Computed values

formula; space group; case; method; remark; result
Au; Fm-3m; suspended (110)-oriented film, 0.44 nm in thickness,, 3 atomic layers; PBEsol on rescaled r2SCAN geometries; -; density of states at the Fermi level 0.330 states/(eV atom)
HfN; Fm-3m; randomly placed Ta atoms on Hf sites, 2.9 per 100 lattice sites, or 6% of the Hf sites; LDA on PBEsol geometries; -; density of states at the Fermi level 0.28 states/(eV atom)
gas-phase Co-atom loss from the Co(CO)⁺ cation to form CO⁺; -; -; ωB97M-V//ωB97X-D3(BJ); not checked against measurements; 0 K dissociation energy 8.60 eV
Si(001)-(2×1) with all other surface sites capped by H; -; reaction Br* + H* → HBr(g) (recombinative desorption) at neighbouring atoms of two dimers in one row (Ge-Br and Ge-H), 2.36 nm² cell; r2SCAN+rVV10; -; ΔZPE of reaction (to separated products) -0.07 eV
substitutional O on the Se site in freestanding 1T-ZrSe2 monolayer; -; -; HSE; such sites, shapes and spins missed their lab check; "total magnetic moment (spin only) in charge state 0 0.0 Bohr magnetons; separation between the O atom and its closest neighbour, Zr, for q = 0 2.11 angstrom; Bader partial charge on the O atom, cell charge 0 -1.34 e"
wurtzite GaN; P63mc; interstitial Cu, charge +1, no free-carrier scattering, 1e20 defects/cm³, averaged over directions; PBEsol (partly with r2SCAN force constants) + T-matrix and Boltzmann transport; "the same calculation in r2SCAN missed its lab check on dopants that give free carriers; the defect's scattering is probably a little low"; κ_lat at 300 K with defect-induced IFC changes alone (defect mass set to zero) 124 W m⁻¹ K⁻¹
low-density a-InGaZnO4 (ρ = 5.24 g/cm³); -; "Ga atom (bonded to 4 O; 2.82 Å from the defect) at an O vacancy (charge 0; the missing O was bonded to 1 In, 1 Ga and 1 Zn; nearest metals Zn at 1.7 Å, In at 1.7 Å, Ga at 2.8 Å, In at 3.1 Å and Ga at 3.3 Å)"; r²SCAN; "not checked against measurements; a learned potential made the glass; with the core hole its sign may differ"; "initial-state Ga 1s binding energy relative to the average for gallium in the defect-free film 0.52 eV; change in the atom's initial-state Ga 1s binding energy on introducing the defect 0.54 eV"
Ru(0001) surface covered by disordered RuO2 with 3.8 OH/nm² (Ru native-oxide model); -; reaction SiMe2(NMe2)2 → SiMe2(NMe2)* + NMe2* (SiMe2(NMe2)2 = bis(dimethylamino)dimethylsilane), 1.57 nm² cell; RPBE//r2SCAN+rVV10; "r2SCAN+rVV10 missed its lab check on barriers; includes a change of the surface's moments; includes a rearrangement of the surface; its electronic state is in doubt; one patch of a glass that a learned potential made"; reaction barrier from the adsorbed state 1.79 eV
bare Ru(0001); -; "(cyclopentadienyl)tris(dimethylamido)hafnium adsorbed on a full inhibitor layer of butanethiol (bound by BuSH → C4H9S* + ½ H2; 5.7 per nm²), 1.57 nm² cell, gas at 10 Pa"; transition-state theory on r2SCAN+rVV10; "not checked against measurements; with estimated vibrations"; log10 of the equilibrium site occupancy (fraction of sites) by the intact molecule at 250 °C, neglecting reactions -9.4
clean Si(001)-2×1 with one Ga atom at the nearest top-layer site of the same type, not bonded to the site; -; reaction Si2H6(g) → Si2H5* + H* (dissociative adsorption) at the two atoms of one dimer (bare Si and bare Si), 2.36 nm² cell; RPBE//r2SCAN+rVV10; not checked against measurements; "adsorption energy before reaction, E(adsorbed) − E(separated) 0.12 eV; reaction energy with the separated reactants as the zero of energy, to the product -1.63 eV"
substrate-free HfO2 film with a thickness of 12 cation layers, cut parallel to the (101) plane of the polar Pca21 crystal; -; polar axis c, bare; one-shot HSE06 on r2SCAN+rVV10 orbitals and geometries; "not checked against measurements; it may have no barrier to the lower form; only metastable; the k-mesh can miss a band edge"; "ionization energy at the positive polar face 3.43 eV; ionisation energy I of the surface with negative bound charge 7.54 eV; electron affinity of the positive polar surface 1.60 eV; electron affinity (negative polarization face) 5.71 eV; computed band gap (counting any surface states) 1.83 eV"
α-cristobalite SiO2(101) surface with a coverage of 4.9 F/nm²; -; "etch step (*O)2SiF2 + HF(g) + HF(g) → (*O)SiF3 + *OH + HF(g) (HF breaking the Si-O back bond, with a second HF as the proton's relay; once the site has reacted with 1 HF), 1.63 nm² cell"; r2SCAN+rVV10; not checked against measurements; "co-adsorption energy of the two reactant molecules (negative if bound) -0.71 eV; E_rxn (non-interacting products minus non-interacting reactants) -0.28 eV; ΔE_r for the most favorable site identified (isolated reactants → isolated products) -0.52 eV; final-state energy relative to the separated reactants (products still adsorbed) -0.57 eV"
oxo-transfer reaction VOCl3 + CO → VCl3 + CO2 in the gas phase; -; -; ωB97M-V//ωB97X-D3(BJ); spin-contaminated; "Eckart κ(T) at T = 100 °C for the highest TS of the reaction on the singlet surface 1.7; Eckart κ(T) at T = 200 °C for the highest TS of the reaction on the singlet surface 1.4; Eckart κ(T) at T = 300 °C for the highest TS of the reaction on the singlet surface 1.2; Eckart κ(T) at T = 400 °C for the highest TS of the reaction on the singlet surface 1.2"
anatase TiO2; I41/amd; B on Ti's site; HSE; this charge state isn't settled; "r_min(B–O), charge state q = +3 1.41 angstrom; off-centre displacement of the B atom at charge +3 0.97 angstrom; r_min(B–O), charge state q = +2 1.39 angstrom; off-centre displacement of the B atom at charge +2 1.05 angstrom; r_min(B–O), charge state q = -1 1.37 angstrom; off-centre displacement of the B atom at charge -1 1.13 angstrom"
hydroxylated α-Al2O3 (0001) facet with bridge-bonded OH at a surface concentration of 15.3/nm²; -; "C atom (in C8H8O2Ru; bonded to H, 2 C and Ru; C-C 1.43 to 1.52 Å, C-Ru 2.25 Å; one of 2 alike) of the adsorbed product of the step Ru(chd)(CO)3 → Ru(chd)(CO)2* + CO (chd = 1,3-cyclohexadiene), coverage 0.73 per nm²"; HSE06 ΔSCF on r2SCAN+rVV10 geometries; "not checked against measurements; the product may have lower forms"; core-level C 1s binding-energy shift (relative to C bonded to H, 2 C and Ru in gaseous Ru(chd)(CO)3, 1.43, 1.51 and 2.22 Å from its heavy neighbours) -1.62 eV
the aqueous cleavage of the Si-H bond of SiH2(SiH3)-H (a cluster model of silicon) by HF2⁻; -; 3 further explicit waters, etchant at 1 mol/L, associative path; B3LYP-D4/C-PCM; this method missed its lab check; Gibbs free energy at 25 °C of the upper point relative to the lower point (points taken from the ωB97M-V barrier) 89.9 kJ mol⁻¹
indium zinc oxide (amorphous, 1 In per 1 Zn); -; "In atom (neighbours O at 2.08, 2.09, 2.11, 2.13 and 2.16 Å; nearest metal Zn at 3.12 Å; 2.65 Å from the defect) at interstitial H (charge +1; as a hydroxyl; nearest metals Zn at 2.4 Å, In at 2.5 Å, Zn at 2.6 Å, In at 2.7 Å and Zn at 2.7 Å)"; HSE06 on r2SCAN geometries; "such values missed their lab check, which had only other elements; a learned potential made the glass; includes a lasting rearrangement of the glass"; "¹¹⁵In quadrupolar coupling constant C_Q 218 MHz; EFG asymmetry parameter η 0.72"
reaction Si(GeH3)Cl3(g) → SiCl3(g) + GeH3(g); -; -; r2SCAN-D4//ωB97X-D3(BJ); not checked against measurements; bond dissociation energy at 0 K 2.95 eV
CCCHCHCHO_ads on copper (111); -; -; RPBE//rev-vdW-DF2; the same calculation in rev-vdW-DF2 missed its lab check; formation energy relative to CH4(g), H2O(g) and H2(g) 9.47 eV
GeF2⁻ + OH channel of dissociative attachment to GeF2(OH) in the gas phase; -; -; PBE0-D3(BJ)//ωB97X-D3(BJ); not checked against measurements; thermochemical onset at 0 K 1.11 eV
H–Si(110) (one Si–H bond per top-layer atom); -; "O atom (in Cl2HMoO2; bonded to Mo) of reacted MoO2Cl2 (turned into Cl2HMoO2 (with H from the slab, on Si)), coverage 0.80 per nm²"; HSE06 ΔSCF on r2SCAN+rVV10 geometries; "its lab check passed, but had no case like this; other products may be lower; less sure, as electrons probably drifted into a level that the hole pulls down"; BE(O 1s) relative to E_vac of the surface prior to adsorption (single-line experimental calibration) 535.99 eV
splitting of surface-bound Ta(HBr)NBr into surface-bound TaNBr and HBr on the nitrogen-terminated (10-11) face of the epsilon phase of TaN; -; -; harmonic transition-state theory on rev-vdW-DF2; this method missed its lab check on barriers; "log10(k_1/s⁻¹), forward step, T = 200 °C 10.2; log10(k_1/s⁻¹), forward step, T = 300 °C 10.7; log10(k_1/s⁻¹), forward step, T = 400 °C 11.0; log₁₀(k_−1/s⁻¹), reverse step, per site with θ = 1 for each reacting adsorbate, T = 300 °C 7.6"
Gd-substituted wurtzite Al0.67Sc0.33N (2.08% cation-site substitution); -; stress-free, one quasi-random Al31Sc16GdN48 cell, uniform polarization reversal through the layered hexagonal structure; r2SCAN+rVV10; 4f levels left out; "saddle-point volume per cation site 22.33 Å³; axial ratio c/a at the transition state 1.292; computed band gap (at the transition state) 1.92 eV"
H-covered In0.5Ga0.5P(001)-2×2; -; "band of the antisymmetric P-H stretch of PH2 bonded to P (one mode per cell) at the reacting site after the step PH3(g) + H* → PH2* + H2(g) (at a surface P atom; with one H on each dimer), 1.3 nm² cell"; GGA-PBEsol; the product may have lower forms; mean bond distance of the stretching bonds 1.435 angstrom
monoclinic ZrO2; P2_1/c; diffusion of interstitial boron, path: the lowest for long-range travel along one line, charge +3; r²SCAN; not checked against measurements; E_mig 0.58 eV
gas-phase DI channel e⁻ + TaO2Br → 2e⁻ + TaOBr⁺ + O; -; -; CCSD(T)//ωB97X-D3(BJ); not checked against measurements; thermochemical onset at 0 K 14.82 eV
Al2 Y1; Fd-3m; antisite aluminum on the yttrium sublattice; r2SCAN + dilute-defect thermodynamics with r2SCAN vibrations; not checked against measurements; "log10 of the equilibrium defect site fraction (per lattice site) at 400 °C, on-stoichiometry -12.5; lg c_d at thermal equilibrium, 400 °C, +0.2 at.% Al off stoichiometry, c_d per lattice site -2.7; lg c_d at thermal equilibrium, 400 °C, +0.2 at.% Y off stoichiometry, c_d per lattice site -23.1"
Cl on O's site in amorphous In-Zn oxide (In:Zn = 2:1); -; at an O site originally bonded to In at 2.13 Å, In at 2.17 Å, In at 2.18 Å, In at 2.24 Å, Fermi level at the conduction band minimum, against ½Cl2 and ½O2; r²SCAN; "a learned potential made the glass; not checked against measurements; one site in one model"; E_f (q = +1) 1.08 eV
β-Ga2O3; C2/m; phosphorus-for-oxygen substitution, charge 0, spin 1/2, on the O site with 3 Ga at a mean 1.91 Å, about Cs symmetry, nucleus: Ga with 3 O at 1.83 to 1.84 Å and 1 P at 2.20 Å, 2.2 Å from the atom with the most spin; PBEsol on HSE06 geometries; this charge is never the stable one; "e²qQ/h for ⁶⁹Ga 6.33 MHz; site spin magnetisation (Voronoi-cell integration) 0.011 electrons"
Ni23B6; Fm-3m; -; optB88-vdW//rev-vdW-DF2; not checked against measurements; "Gibbs formation energy at 200 °C, harmonic phonons -0.183 eV per atom; Gibbs formation energy at 300 °C, harmonic phonons -0.185 eV per atom; Gibbs formation energy at 400 °C, harmonic phonons -0.187 eV per atom"
indium zinc oxide (amorphous, 1 In per 3 Zn); -; "Zn atom (bonded to 4 O; 2.56 Å from the defect) at interstitial H (charge +1; as a hydroxyl; nearest metals Zn at 2.5 Å, Zn at 2.5 Å, Zn at 2.6 Å, Zn at 2.6 Å and Zn at 2.6 Å)"; LAK on r2SCAN geometries; "such values missed their lab check; a learned potential made the glass; includes a lasting rearrangement of the glass; the sign means little, as η is near 1"; ⁶⁷Zn NQCC (C_Q) -11.0 MHz
solid Os(C6H8)(C6H6) (C6H8 has SMILES C1=CCCC=C1); -; molecular crystal, space group P212121, 4 formula units per primitive cell, hypothetical packing copied from the Ru analogue; r2SCAN+rVV10//rev-vdW-DF2; the same calculation in rev-vdW-DF2 missed its lab check on differences between like compounds; "ΔE_sub (static, no vibrations) 108.7 kJ mol⁻¹; ΔH_sub(298 K) estimated as ΔE_static − 2RT 103.7 kJ mol⁻¹"